According to DFT-PBEsol, Ti4ZnRh (P4/nmm) (2 + 2 superlattice) has an E_form of -0.40 eV atom⁻¹.

At the DFT-PBEsol level, BaCaCu2AsSb (Pmma) (1 + 1 superlattice) shows an E_form of -0.70 eV atom⁻¹.